Calculations on Ta- and N-doped o-HfO2 (Pca2₁), Ta on 12.5% of cation sites and N on 6.25% of anion sites (stress-free, Hf28Ta4O60N4 SQS supercell, one configuration) with DFT-LDA (remark: not checked against measurements) yield a mean optical permittivity of 5.56.

With hybrid DFT (HSE06), we obtain for tetragonal (P42/nmc) HfO2 with Ca on 3.12% of the cation sites and compensating vacancies on 1.56% of the O sites (stress-free, one quasi-random Hf31CaO63 cell) (remark: not checked against measurements; the tetragonal cell is distorted, and is tetragonal only on average) a mean optical permittivity of 4.36.

Calculations on tetragonal Hf0.5Zr0.5O2 in P42/nmc with Sc at 6.25% of the cation sites, compensating O vacancies at 1.56% and non-compensating O vacancies at 3.12% of the O sites (stress-free, Hf15Zr15Sc2O61 SQS supercell, one configuration) with r2SCAN+rVV10 (remark: not checked against measurements; the tetragonal cell is distorted, and is tetragonal only on average) yield a mean optical permittivity of 5.28.

Calculations on tetragonal (P42/nmc) ZrO2 with Ga on 6.25% of the cation sites and compensating vacancies on 1.56% of the O sites (clamped to the polar phase's (111) plane at +1% biaxial strain, in its own lowest orientation, one quasi-random Zr30Ga2O63 cell) with DFT-LDA (remark: not checked against measurements) yield a mean optical permittivity of 5.48.

With r2SCAN+rVV10, we obtain for tetragonal (P42/nmc) ZrO2 with C on 6.25% of the cation sites (stress-free, one quasi-random Zr30C2O64 cell) (remark: not checked against measurements; the tetragonal cell is distorted, and is tetragonal only on average) a mean optical permittivity of 4.91.

With DFT (r2SCAN), we obtain for tetragonal (P42/nmc) ZrO2 with Y on 3.12% of the cation sites, Ga on 3.12% of the cation sites and compensating vacancies on 1.56% of the O sites (stress-free, one quasi-random Zr30YGaO63 cell) (remark: not checked against measurements) a mean optical permittivity of 5.00.

Calculations on La,F-codoped t-ZrO2 (P42/nmc) with 3.12% La on the cation sublattice and 1.56% F on the anion sublattice (stress-free, Zr31LaO63F SQS supercell, one configuration) with hybrid DFT (HSE06) (remark: not checked against measurements) yield a mean optical permittivity of 4.69.

Calculations on monoclinic (P21/c) Hf0.5Zr0.5O2 with Gd on 3.12% of the cation sites and F on 1.56% of the anion sites (stress-free, one quasi-random Zr16Hf15GdO63F cell) with DFT-LDA (remark: not checked against measurements) yield a mean optical permittivity of 5.09.